Computed values

formula	space group	case	theory	remark	result
hydroxylated α-Al₂O₃(0001) termination with 15.3 μ-OH/nm²	-	surface O atom (bonded to 2 Al, and to Si of the adsorbate; level with the adsorbate-free surface's top heavy atom; one of 3 alike) beside the adsorbed product of the step O-H* + (O)2SiHCl* → (O)3SiH* + HCl (earlier: SiHCl3 binds at O-H and loses Cl as HCl, then the grafted group loses Cl as HCl to another O-H), at a coverage of 0.73/nm²	PBEsol ΔSCF on r2SCAN+rVV10 geometries	its lab check passed, but had no case like this; the product may have lower forms	O 1s binding energy (referenced to the vacuum level of the adsorbate-free surface, calibrated to one measured line) 535.03 eV; ΔEB(O 1s) relative to the substrate line 0.69 eV
near-interface O vacancy complexed with 2 H atoms at a-Al₂O₃/β-Ga₂O₃(-201)	-	at a depth of 3.3 Å inside the β-Ga₂O₃, measured from interface 1	r2SCAN meta-GGA	one site in one model; a metastable level in HSE06; the same calculation in HSE06 missed its lab check	(+1/0) charge transition level above the VBM of β-Ga₂O₃ 1.75 eV
HfCp(NMe2)3 adsorbed on bare RuO2(110)	-	coverage 0.85 per nm², reacted: split into HfC6H18N3 (on O and Ru) and C5H5 (on Ru), 5 Hf-C bonds opened	r2SCAN+rVV10	this method missed its lab check; the slab's magnetism is unchecked; the slab's magnetism is probably much exaggerated; other products may be lower	reactive adsorption energy from the gas (negative if exothermic) -5.33 eV
cubic Ru1 Ti1	Pm-3m	vacancy-mediated Ga diffusion, on the Ti sublattice, in a pair with one Ti vacancy	optB86b-vdW on r2SCAN geometries	not checked against measurements	vacancy–solute binding energy, positive for attraction -0.20 eV
second saddle point on the path by which F⁻ cleaves the Ge–O bond of the GeO₂ model compound Ge(OH)₃-OGe(OH)₃ in water	-	no further explicit waters, etchant at 1 mol/L, associative path; at this point: Ge-O breaks	ωB97M-V/SMD//B3LYP-D4	the vibrations don't confirm a saddle	WBI(Ge–O_leaving) 0.05; IAO partial charge of the central Ge 1.83 e; partial charge on the leaving oxygen from intrinsic atomic orbital analysis -1.05 e
substitutional Nb impurity at a lattice site 2.2 Å beneath the (0001) surface of Ti	-	-	RPBE on rescaled rev-vdW-DF2 geometries	the same calculation in rev-vdW-DF2 missed its lab check on pure metals; magnetic, but relaxed without spin; reference state: magnetic, but relaxed without spin	E_seg (vs. equivalent site 4.5 Å deep, negative when this site is preferred) 0.01 eV
first transition state in the aqueous cleavage of the Si-O bond of SiH3-OH by water (helped by H3PO4)	-	3 further explicit waters, etchant at 1 mol/L, associative path; at this point: Si-O forms and H transfer	B3LYP-D4/C-PCM	-	silicon–oxygen separation along the bond to the leaving group 1.765 Å; absolute value of the imaginary frequency 666 1/cm; forming Si–O bond distance 2.257 Å; ∠(incoming group···central atom–leaving group) 178 °
intact Si–O bond near the interface of amorphous SiO₂ on a β-Ga₂O₃(-201) substrate	-	1.7 Å into the amorphous SiO2 from interface 1, total charge 0, reaction: Si-O + H2 → Si-H + H-O	HSE06 hybrid DFT	one path at one site in one model; the bonds that change differ from those named; an end point may not be fully relaxed; not checked against measurements	final-state energy on the reaction path, measured from the unreacted neutral site and isolated H₂ 0.23 eV
Mo interstitial in a-TiSi₂O₆	-	charge state +1, EF at midgap, averaged over the lowest-energy site of each cell	r2SCAN+rVV10 on r2SCAN geometries	not checked against measurements; a learned potential made the glass	incorporation energy with respect to bulk Mo 1.36 eV; dissolution energy with respect to a free Mo atom -4.62 eV
the gas-phase dissociation W(CO)4(thf)⁺ → W(CO)4 + THF⁺	-	thf: tetrahydrofuran	ωB97M-V//ωB97X-D3(BJ)	not checked against measurements; far from the other functionals	reaction energy for dissociation at 0 K 3.98 eV
the reaction CNH2* → CNH* + H* on Al-terminated Ni2Al3(10-11)	-	-	harmonic transition-state theory on RPBE//rev-vdW-DF2	-	log10(k1/s⁻¹), forward step, T = 200 °C -2.8; log10(k1/s⁻¹), forward step, T = 300 °C 0.0; log10(k1/s⁻¹), forward step, T = 400 °C 2.0; 300 °C reverse rate constant per site at unit coverages, log10(k/s⁻¹) -0.9
Mn_6 cluster adsorbed on Pt(111)	-	lowest-energy structure found, unreacted with the surface	RPBE	the same calculation in r2SCAN+rVV10 missed its lab check	energy per atom to break the cluster up completely into isolated adatoms on the surface -0.09 eV; single-atom removal energy, referenced to an isolated adatom on the surface -0.13 eV; per-atom atomisation energy of the adsorbed cluster into gas-phase atoms, leaving the clean slab 3.44 eV; E_4 + E_2 − EN (adsorbed clusters, N the total number of atoms) -0.07 eV; E_3 + E_3 − EN (adsorbed clusters, N the total number of atoms) -0.17 eV
O₂* → 2O* step on Ir(211) precovered with hexafluoroacetylacetonate (hfac) at 1.6 per nm²	-	1.82 nm² cell, hfac: hexafluoroacetylacetonate	r2SCAN+rVV10//rev-vdW-DF2	not checked against measurements	reaction energy for separately adsorbed reactants and products -2.10 eV
Hf1 O4 Zr1	Pc	N-La pair (NO–LaZr), polar orthorhombic, layer-by-layer Hf/Zr ordering on (001), defect charge +2, O site (nearest neighbors: 2 Hf at 2.04–2.13 Å, 1 Zr at 2.17 Å)	r2SCAN meta-GGA	-	O QTAIM charge (single atom, 2.8 Å from the defect centre, lower-valued of 2 site types there) -1.32 e; q_Bader(O) for one atom 2.8 Å from the defect center (higher of 2 distinct values at this distance) -0.91 e; Bader charge of one O atom 2.9 Å from the defect center -1.34 e; Bader charge of one O atom 3.0 Å from the defect center -1.29 e; average net Bader charge of 2 oxygen atoms at a distance of 3.3 Å from the defect centre -1.33 e; Bader charge of one O atom 3.7 Å from the defect center -1.33 e
Al on Ta's site in a stack of amorphous Ta2O5 between TiN(001) electrodes with 5.2 more O per nm²	-	2.8 Å from the electrode's outer plane at interface 1, at a site bonded to 1 N + 6 O, 8.6×10¹³ per cm²	r2SCAN meta-GGA	one site in one model; includes a wider rearrangement of the stack; only its sign was checked against measurements	ΔSBH for electrons (positive = increase in effective work function) -0.01 eV
Si₃N₄/GaN stack with interfaces on the polar GaN faces	-	Si atom (bonded to 4 N at 1.71 to 1.78 Å; 3.4 Å from the defect's centre; 3.2 Å into the amorphous Si3N4 from the interface at the N face (000-1) of GaN) at an N vacancy (charge +3; 4.0 Å into the amorphous Si3N4 from the interface at the N face (000-1) of GaN) in a stack	PBEsol ΔSCF on HSE06 geometries	atoms' shifts narrowly missed their lab check; one small model of the interface; the frozen core made Si's shifts 12% too large in test molecules	change in the same atom's Si 2p binding energy on introducing the defect 1.57 eV; contribution of initial-state effects to the silicon 2p XPS shift compared with the same atom without the defect 1.68 eV; final-state (screening) contribution to the Si 2p binding energy shift relative to the same atom in the defect-free structure -0.11 eV
Si in place of Hf at the 180° domain wall on (010) in polar orthorhombic (Pca21) HfO2	-	with the tetragonal pattern reversed and the polar layers in register, which is locally Pbca, at -2% biaxial strain across the polar axis, charge 0, defect at (0, 0, 0) of the non-polar parent's cell, one defect per 52 Å² of wall	HSE06 on r2SCAN+rVV10 geometries	not checked against measurements	trapping energy of the defect at the domain wall, positive if attractive 0.015 eV; absolute energy difference between the two domains 0.000 eV
amorphous InGaZnO_x (In/Ga/Zn molar ratio 1/3/6)	-	O atom (bonded to 2 Ga and 1 Zn; 2.42 Å from the defect) at interstitial H (charge -1; as H on metal; nearest metals Ga at 1.6 Å, Ga at 2.0 Å, Ga at 2.9 Å, In at 3.0 Å and Zn at 3.3 Å)	LAK on r2SCAN geometries	such values missed their lab check; a learned potential made the glass; usually not the lowest form at this charge	¹⁷O NMR quadrupolar coupling parameter C_Q 5.37 MHz
indium gallium oxide (amorphous, 2 In per 1 Ga)	-	O atom (bonded to 3 In; 3.74 Å from the defect) at interstitial H (charge +1; as a hydroxyl; nearest metals In at 2.3 Å, Ga at 2.4 Å, Ga at 2.7 Å, In at 3.0 Å and In at 3.2 Å)	LAK on r2SCAN geometries	such values missed their lab check; a learned potential made the glass	¹⁷O NMR quadrupolar coupling parameter C_Q 4.50 MHz
reactant complex (RC) for the abstraction Al(C₂H₅)₃(g) + O(g) → Al(CH₃CH)(C₂H₅)₂(g) + OH(g)	-	triplet spin state	PW6B95-D3(BJ)//ωB97X-D3(BJ)	not checked against measurements	relative enthalpy ΔH at 298 K (isolated reactants taken as zero) -207.5 kJ/mol
initially bare Si(100), with buckled dimers (p(2×2)), after adding 13.5 F per nm²	-	one impact of a neutral 15 eV Ar atom, incident along the normal, on a line that passes 0.72 Å from F 1.0 Å above the top and 1.81 Å from Si 0.2 Å below the top, slab at 0 K, depths below the host's highest atom, negative above it	r2SCAN molecular dynamics	one trajectory, not a mean	slab kinetic energy at 80.7 fs 5.58 eV; slab kinetic energy at 113.7 fs 4.12 eV; slab kinetic energy at 146.6 fs 5.90 eV; slab kinetic energy at 206.5 fs 5.45 eV; slab kinetic energy at 236.5 fs 5.37 eV; slab kinetic energy at 278.3 fs 5.06 eV
monoclinic HfO₂	-	H-vacancy pair (Hᵢ–V(O)), 3-fold Hf-coordinated O site, mean distance 2.08 Å, total magnetic moment 0 μB for q = +3 and 1 μB for q = +2	DD-r2SCAN	one charge is never the lowest (negative U); the pair isn't bound at some charges; such values missed their lab check	luminescence band width at 0 K for capture of an electron by the defect with charge +3 0.51 eV
parallel MoSi₂N₄ bilayer with the top layer sliding from AbBcBbA BcCaCcB to AbBcBbA CaAbAaC stacking	-	4 GPa pressure applied perpendicular to the layers, first letter is the lowest site, anion sites in capitals	r2SCAN+rVV10	not checked against measurements	fixed lattice constant (a = a_monolayer) 2.891 Å; electrostatic potential step change (top − bottom, in vacuum) -478.6 mV; 2D ferroelectric polarization (half the magnitude of the out-of-plane dipole change per area on switching) 2.119 pC/m; activation energy for interlayer sliding 25.76 meV per unit cell; lateral sliding barrier divided by the in-plane cell area 3.559 meV Å⁻²; peak interlayer shear stress τ_max 1062 MPa
Ag grain-boundary diffusion in the (11-22)[1-100] symmetric tilt GB of HCP Ru	-	-	RPBE	the same calculation in r2SCAN missed its lab check	E_segr vs the solute in its ground-state site in bulk Ru (<0 = bound) -0.45 eV
clean TiO₂-terminated tetragonal SrTiO₃(001) surface after substitution of 7.4 O nm⁻² by 2 Cl each	-	1.21 nm² slab cell	r2SCAN+rVV10	a rebuilt layer, which a real surface needn't reach	total number of ruptured back bonds in the cell 20
a-SiOCN (11 at.% H, Si₄₀O₄₀N₁₈C₁₀H₁₄ supercell)	-	reaction Si-N + H2S → Si-SH + H-N of one molecule with one Si-N bond, in the product, attacked Si[2O, 2N] on a representative 1.81 Å bond, leaving N[3Si] at 106° and 127° to the bond	r2SCAN+rVV10	the glass is a bond-switching model	Si···N separation of the attacked centre and the leaving atom 2.85 Å; separation between the Si under attack and the incoming molecule's S 2.21 Å; internuclear distance r from the transferred H to the S of the attacking molecule 1.94 Å; interatomic distance between the departing N and the migrating H 1.03 Å
low-cristobalite SiO₂ (101) facet terminated by single silanols at 4.9/nm²	-	Hf atom (in C2H3Cl2HfO2; bonded to 2 O and 2 Cl, and to 2 O of the surface) of the adsorbed product of the step O-HfCl3* + AcOH → O-HfCl2(OAc)* + HCl (earlier: HfCl4 binds at O-H and loses Cl as HCl), at a coverage of 0.61/nm²	r2SCAN ΔSCF on r2SCAN+rVV10 geometries	not checked against measurements; the product may have lower forms; less sure for a transition metal in a compound	ΔBE(Hf 4f7/2) vs. gas-phase HfCl₄ (reference Hf bonded to 4 Cl) -1.02 eV; Hf 4f7/2 initial-state shift vs. Hf bound to 4 Cl in HfCl₄(g) -0.46 eV; core-hole screening part of the Hf 4f7/2 CLS relative to Hf coordinated to 4 Cl in an isolated HfCl₄ molecule -0.56 eV
Cu	Fm-3m	ordered alloy with nickel at a site fraction x = 1/16 on the copper sublattice, Cu₁₅Ni (neutral, Im-3m), loaded in tension along [110] with the transverse and shear stresses relaxed	GGA-PBEsol	-	σ_true at 1% tensile strain 1.59 GPa; σ_true at 2.5% tensile strain 3.48 GPa; σ_true at 5% tensile strain 5.38 GPa; σ_true at 6.2% tensile strain 5.88 GPa; σ_true at 7.5% tensile strain 6.03 GPa; σ_true at 8.8% tensile strain 5.92 GPa
gas-phase protolysis Ir(CH2CHCHCH2)Cp + N2H4 → Ir(CH2CHCHCH2)(NH2NH) + CpH	-	-	transition-state theory with Eckart tunneling on PBE0-D3(BJ)//ωB97X-D3(BJ)	the same calculation in ωB97M-V missed its lab check on rates	log10 of the bimolecular rate constant in cm³/(molecule·s) at 100 °C (high-pressure limit) -33.1; log10 of the bimolecular rate constant in cm³/(molecule·s) at 200 °C (high-pressure limit) -29.2; log10 of the bimolecular rate constant in cm³/(molecule·s) at 300 °C (high-pressure limit) -26.7; log10 of the bimolecular rate constant in cm³/(molecule·s) at 400 °C (high-pressure limit) -24.9
the aqueous cleavage of the Si-O bond of Si(CH3)(OH)2-OSiH3 (a cluster model of a low-k organosilicate) by acid hydrolysis with H3O⁺	-	2 further explicit waters, etchant at 1 mol/L, associative path	B3LYP-D4/C-PCM	this method missed its lab check; probably too high, as the hydronium must stay beside the bond	Gibbs free energy increase at 25 °C between the two points that define the ωB97M-V barrier 97.8 kJ/mol
the gas-phase oxidative addition RhH(PF3)3 + SiH4 → RhH2(SiH3)(PF3)3	-	-	ωB97X-D3(BJ)	-	Hirshfeld charge of the rhodium atom in the product 0.03 e
polar orthorhombic (Pca21) Hf₀.₅Zr₀.₅O₂ with Sr on 3.12% of the cation sites and Ta on 6.25% of the cation sites	-	no applied stress, Zr₁₅Hf₁₄Ta₂SrO₆₄ quasirandom supercell (one configuration), homogeneous reversal via polar-spacer layer interchange	r2SCAN meta-GGA	the same calculation in r2SCAN+rVV10 missed its lab check; real films switch at far lower fields	Ec,int from the path's maximum slope, forward direction 11.8 MV/cm; intrinsic coercive field for backward switching, from the steepest slope of the energy path 11.4 MV/cm